Calculated properties

When the band of the bend of OH bonded to Si (one mode per cell) at the reacting site after the step O-H* + O-Si(nPr)Cl2* → (O)2Si(nPr)Cl* + HCl (earlier: Si(nPr)Cl3 binds at O-H and loses Cl as HCl) on amorphous SiO2 with 4.1 OH per nm² (1.5 nm² cell) is calculated with r²SCAN+rVV10 (remark: not checked against measurements; one small patch, and a learned potential made the glass; the product may have lower forms), the surface-normal component of the infrared intensity per cell is 18 km/mol.